Calculated properties

Formula & Symmetry & Theory & Remark & Formation energy from the elements [eV/atom] \\
\hline
ZrSSe & P63mc & PET-OMAD-S+D3(BJ) (machine-learned potential) & - & -1.50 \\
cubic TiVMoRu & F-43m & RPA@r2SCAN & - & -0.33 \\
AgRhSe2 & R-3m & TM & - & -0.19 \\
tetragonal Pb4ZnS3Se2 & I4mm & r2SCAN meta-GGA & - & -0.62 \\
tetragonal NiAu3 & I4/mmm & WC & - & 0.09 \\
half-Heusler LiCdP & F-43m & DFT (PBEsol) & - & -0.47 \\
monoclinic TiSnSe4 & C2/m & rVV10 & - & -0.64 \\
orthorhombic ordered Hf2Nb2In0.5Ga0.5 & Cmmm & mBEEF & doubtful: it includes the strain energy of another functional's geometry & -0.18 \\
post-perovskite CaPtO3 & - & DFT (PBEsol) & - & -1.71 \\
monoclinic CoAsS4 & C2/m & RPA@r2SCAN & - & -0.36 \\
rhombohedral BiSb3Te6 & R3m & optB88-vdW & doubtful: it includes the strain energy of another functional's geometry & -0.15 \\
tetragonal Ti2WSi2 & P4/mbm & MS-PBEl & - & -0.63 \\
tetragonal Co2AlRu3Cu2 & I4mm & optB86b-vdW & doubtful: it includes the strain energy of another functional's geometry & 0.06 \\
hexagonal Hf2GaP & P63/mmc & AM05 & - & -0.87 \\
tetragonal AgPt2Zn & I-4m2 & rev-vdW-DF2 & - & -0.16 \\
rhombohedral CuAgSn & R-3m & r2SCAN+SOC & - & 0.11 \\